First-principles data

## Ti₂Nb₂C₃N [Cmmm]
PET-MAD-S 1.6 (machine-learned potential) results
enthalpy of formation: -1.1 eV atom⁻¹

## Pb3CdSTe3 [Amm2]
r2SCAN results
electron effective mass m*: 0.22 m_e

## AlGa3PAs2Sb [P1]
r2SCAN results
enthalpy of formation: -0.4 eV atom⁻¹

## Li₃O [P3̄1m]
r2SCAN results
remark: doubtful
intrinsic resistivity at 300 K: 41 μΩ cm